Computed values

[DFT-PBEsol] Cd5In3 (P3m1): electronic density of states near the Fermi level (within about 0.4 eV) = 0.386 states/eV per atom
[DFT-PBEsol] TiSi, (100) film, about 7 Å thick, with Hf for the outermost Ti: nearest-neighbor distance averaged over all atoms = 2.659 Å, thickness excluding van der Waals radii = 5.734 Å, dNN between a substituted site and the rest of the film = 2.714 Å
[DFT-PBE] Pt2Mo-type Ni₂V(100) slab (No. 71), 5.1-Å-thick slab: surface energy γ = 2.65 J/m^2
[DFT-PBE] intermetallic SrCaPt₂Cd(010) slab (No. 44), 5.8-Å-thick slab: work function = 3.40 eV
[DFT-PBEsol] intermetallic TiNbRu₂(110) slab (No. 123), 4.4-Å-thick slab: electronic density of states near the Fermi level (within about 0.2 eV) = 0.883 states/eV per atom
[PET-MAD-S 1.6+D3(BJ) (machine-learned potential)] ordered YGaAl₀.₅In₀.₅N₃ (No. 1): volume = 13.6 Å³/atom
[DFT (LDA)] InGaAlP₃ (indium gallium aluminum phosphide) (No. 156), substitutional Si impurity at the Al site (Si_Al) (site 1 of 2), substituted fraction x = 1/6 (remark: doubtful): net spin magnetic moment per cell = 0.367 μ_B, maximum site-projected spin moment = 0.091 μ_B
[HSE06@PBE] indium monosulfide (No. 12), two-dimensional (2D) nanosheet, number of layers: 3: valence band maximum below the vacuum level = 6.24 eV
[LAK] TaNbC (tantalum niobium carbide) (No. 156), substitutional W impurity at the Nb site (W_Nb), substituted fraction x = 1/9 (remark: doubtful: it includes the strain energy of another functional's geometry): substitutional energy = 0.83 eV
[DFT-PBE] elpasolite Cs2KScCl6 (Fm-3m), (110) surface, 15.7 Å film: surface energy γ = 0.16 J/m^2
[DFT-PBE] AlAs₂BGa₂N₂ (No. 6): calculated bandgap = 0.00 eV
[DFT-r2SCAN] lithium hexafluorohafnate(10-10) slab (No. 162), 4.3-Å-thick slab: valence band maximum below the vacuum level = 9.14 eV